Computed values

According to DFT-HSE06, the (010) surface of Cs2TlAs (Amm2) (8.4 Å film) has an E_surf of 0.28 J m-2.

At the DFT-PBEsol level, the (001) surface of InMnI3 (C2/m) (10.6 Å film) (remark: not the ground state) shows an E_surf of 0.04 J m-2.

At the SCAN+rVV10 level, a WZnAl2(100) slab (I-4m2, #119) (7.4 Å slab) (remark: doubtful: it includes the strain energy of another functional's geometry) shows an E_surf of 2.63 J m-2.

According to HISS, a NbW2Mo4(110) slab (I4mm, #107) (11.1 Å slab) (remark: doubtful: it includes the strain energy of another functional's geometry) has an E_surf of 3.60 J m-2.

According to DFT-PBEsol, the (100) surface of CaZrV2O8 (I-4m2) (7.0 Å film) has an E_surf of 0.45 J m-2.

At the HISS level, a LaPtGa3(100) slab (I4mm, #107) (4.3 Å slab) (remark: doubtful: it includes the strain energy of another functional's geometry) shows an E_surf of 1.31 J m-2.

At the HSEsol level, a tetragonal CaCl2(101) slab (6.9 Å slab) (remark: doubtful: it includes the strain energy of another functional's geometry) shows an E_surf of 0.31 J m-2.

At the DFT-PBEsol level, a Sc3PdO(110) slab (Cmcm, #63) (9.5 Å slab) shows an E_surf of 1.48 J m-2.

At the DFT-PBEsol level, a Ru3Pt2Ni(11-20) slab (P3m1, #156) (5.4 Å slab) shows an E_surf of 2.94 J m-2.

According to r²SCAN-L, a PbSnS2(010) slab (Pmmn, #59) (5.8 Å slab) (remark: doubtful: it includes the strain energy of another functional's geometry) has an E_surf of 0.04 J m-2.

According to r²SCAN+rVV10, a PdNiIn3(10-10) slab (P-3m1, #164) (11.5 Å slab) has an E_surf of 1.51 J m-2.

At the PET-OMat-S (machine-learned potential) level, a CaPtP(110) slab (Pmc21, #26) (3.8 Å slab) shows an E_surf of 0.87 J m-2.